Calculated properties

- RbBrF2 (space group R-3m), -2.25% biaxial strain in the (0001) plane: vdW-DF3-opt1 calculated smallest valence-to-conduction band gap at the same k-point 2.689 eV
- ZrPtS3Se (space group Cm): r²SCAN+rVV10 (remark: doubtful) harmonic average of the effective mass of holes over crystal directions 0.493 m₀
- Cs3AgO2 (space group Ibam): GGA-PBEsol formation enthalpy -0.9 eV atom⁻¹
- BaMgSe2 (space group P4/mmm): vdW-DF3-opt1 (remark: doubtful: the cell and its end members may not have kept one structure) ΔH_mix relative to MgSe (Fm-3m) and BaSe (Fm-3m) 299.6 meV per atom
- Cd5HgS4Se2 (space group C2): r²SCAN+D3(BJ) cell volume per atom 22 A^3/atom
- SrLaFe (space group Cmcm): GGA-PBEsol compression modulus 21 GPa
- Cu2PdZn4 (space group I4/mmm): HSE (remark: without LO-TO splitting) top zone-centre optical mode 239 cm^-1
- InMg5 (space group P4/mmm): HSE calculated band gap 0.0 eV
- CaAlGaSe4 (space group Ama2): GGA-PBEsol (remark: doubtful) harmonic average of the effective mass of holes over crystal directions 0.578 m₀
- ordered TiTa0.5Nb0.5C2 (space group P2/m): optB86b-vdW formation enthalpy -0.8 eV atom⁻¹
- ilmenite LiNbO3: r²SCAN+D3(BJ)-ATM calculated band gap 4.4 eV; vs expt.: LiNbO3 (trigonal, R3c): band gap = 4.2 eV (single crystal)
- Pb5SnSe3Te3 (space group P3m1): GGA-PBEsol (remark: without LO-TO splitting) top zone-centre optical mode 139 cm^-1